Computed values

Compound	Symmetry	Case	Method	Remark	Result
surface-hydroxylated m-HfO2(001) (7.6 OH_br/nm²)	-	surface Hf atom (bonded to 6 O, and to O of the adsorbate; 1.1 Å below the adsorbate-free surface's top heavy atom) beside the adsorbed product of the step O-H* + Ti(OiPr)4 → O-Ti(OiPr)3* + iPrOH, 0.95 nm⁻² coverage	r²SCAN on r²SCAN+rVV10 geometries	the product may have lower forms	Hf Bader charge (ground state) 2.65 e; Bader atomic charge q(Hf) in the core-hole final state, hole charge counted 2.80 e
one added water molecule (whole or as two hydroxyls) in amorphous In-Ga-Zn oxide (In:Ga:Zn = 1:1:4)	-	-	HISS	a learned potential made the glass; not checked against measurements, and a related check on crystals missed	σ(E_2OH − E_molecular) at sites beside voids 0.50 eV
monoclinic zirconia	-	Pd_Zr, charge -3, spin 1/2, about C1 symmetry, nucleus: O with 3 Zr at 2.06 to 2.20 Å and 1 Pd at 2.12 Å, 2.12 Å from the atom with the most spin	HSE06 hybrid DFT	-	isotropic hyperfine parameter a for ¹⁷O -35.0 MHz; ¹⁷O dipolar hyperfine coupling T (A∥ = a_iso + 2T) -5.73 MHz; quadrupolar coupling constant χ of oxygen-17 -1.03 MHz; quadrupole asymmetry parameter 0.49; Voronoi atomic spin population ρ 0.035 electrons; l = 0 projected spin population in the atom's PAW sphere 0.004 electrons
second transition state in the aqueous oxidation of the Si-Si bond of SiH2-SiH2 in the ring SiH2(SiH2)4 (a cluster model of amorphous silicon) by H2O2	-	3 further explicit waters, etchant at 1 mol/L, multistep oxidation; at this point: Si-O forms, Si-Si breaks, O-O breaks and H transfer	B3LYP-D4/C-PCM	-	Si–Si distance to the leaving group 2.445 Å; imag. freq. (abs. value) 538 1/cm
adsorbate-free Pt(111) surface	-	ordered monolayer of the amine C4H11N (R-NH2 → RNH2*, R = butyl)	rev-vdW-DF2	this kind of calculation missed its lab check	SAM packing density with the lowest energy per adsorbate (3.75 vs 4.28 vs 5) 3.75 molecules/nm²
magnesium fluoride	P4_2/mnm, no. 136	rutile-type, [010] shear of (001) planes, otherwise stress-free	GGA-PBEsol	not checked against measurements	shear strain (engineering) at peak stress 33.7 %
ordered Ga0.875Al0.125As	F-43m, no. 216	Si_i, ordered alloy	HSE06 hybrid DFT	-	closest silicon–gallium distance, charge state +2 2.64 Å; closest silicon–gallium distance, charge state 0 2.26 Å
CH3OH(ads) → CH3(ads) + OH(ads) on Al-terminated ZrAl3-type ZrAl3(110)	-	-	optB88-vdW//rev-vdW-DF2	the same calculation in rev-vdW-DF2 missed its lab check; a lower path, on which other bonds change too, may exist	E_TS − E_IS, with the adsorbed reactant as initial state 1.20 eV; transition-state energy relative to the gas-phase reactant 0.39 eV
c-indium oxide	-	Co_In, 6-fold O-coordinated In site, mean distance 2.18 Å, total magnetic moment 4 μB for q = 0 and 3 μB for q = -1	HISS	this method missed its lab check	acceptor ionization energy (−1/0) 2.18 eV; (−1/0) level's depth below the conduction band minimum 1.37 eV
the gas-phase ion-pair formation e⁻ + Ti(OMe)4(OMe2) → Ti(OMe)3(OMe2)⁺ + OCH3⁻ + e⁻	-	-	ωB97M-V//ωB97X-D3(BJ)	not checked against measurements	thermochemical reaction threshold ΔE(0 K) 7.37 eV
V_O defect in the vicinity of the polar-face 4H-SiC/nitrided SiO2 interface	-	0.6 Å into the amorphous SiO2 from interface 2, the C face, (000-1), of 4H-SiC against nitrided SiO2, total charge +1, reaction: among the atoms of Si-H-C, a step that breaks C-H and forms C-Si and O-H	HSE06 + transition-state theory with a kT/h prefactor	one path at one site in one model; a more direct path may be much lower; the products have a lower arrangement; not checked against measurements	log10(k_reverse [s⁻¹]) at 125 °C, incl. ZPE -9.7; log10(k_reverse [s⁻¹]) at 400 °C, incl. ZPE -0.2
tungsten disilicide	I4/mmm, no. 139	S_i, at 1 bar S2, assuming no compound formation	PBEsol on rescaled r²SCAN geometries	not checked against measurements	log₁₀ c_eq (dissolved S atoms per host atom, T = 100 °C) -83.5; log₁₀ c_eq (dissolved S atoms per host atom, T = 400 °C) -48.6; log₁₀ c_eq (dissolved S atoms per host atom, T = 800 °C) -32.4
4H-SiC	P63mc	C on Si's site next to Mg on Si's site, 4H polytype, charge -2, on the Si site with 4 C at 1.88 to 1.89 Å, atom: C with 3 Si at 1.80 to 1.81 Å and 1 Mg at 2.08 Å, 2.1 Å from the defect	r²SCAN ΔSCF	such values missed their lab check	C 1s core-level shift relative to the same site in the perfect crystal -2.04 eV; C 1s binding energy minus its site-averaged value in the defect-free lattice -2.06 eV; C 1s initial-state CLS vs. the equivalent site in defect-free bulk -2.03 eV; final-state term of the C 1s CLS (referenced to the equivalent site in the defect-free bulk) -0.01 eV
interstitial O near the interface of ZrO2/SiO2 on Si(001)	-	0.9 Å into the amorphous SiO2 from interface 1, the upper (001) face of Si against SiO2, bonded to 2 Si at charge +1, bonded to 2 Si at charge -2, Fermi level at the VBM of Si, against O2 molecules	r2SCAN meta-GGA	one site in one model; the defect moves or rebonds away from this site; not converged with the cell's size; its depth differs with its charge; not checked against measurements	defect formation energy E_f for q = -2 -2.53 eV
diamond cubic Si	Fd-3m	S on Si's site next to Sb on Si's site, charge 0, spin 1/2, about C3v symmetry, nucleus: Sb with 3 Si at 2.54 Å, part of the defect, 3.87 Å from the atom with the most spin	HSE06 hybrid DFT	the cell is far too small for this state	¹²¹Sb nuclear quadrupole coupling constant 244 MHz; quadrupole asymmetry parameter 0.00; Voronoi atomic spin population ρ 0.007 electrons; l = 0 projected spin population in the atom's PAW sphere 0.006 electrons; PAW-sphere p spin population of the atom -0.001 electrons; d contribution to the site's PAW-sphere spin magnetisation 0.001 electrons
B diffusion along the Σ7(321)[-111] STGB in fcc Ir	-	-	GGA-PBEsol	the same calculation in r2SCAN missed its lab check	relative energy of substitutional B, referenced to the most stable B state there 1.08 eV; relative energy of interstitial B, referenced to the most stable B state there 0.00 eV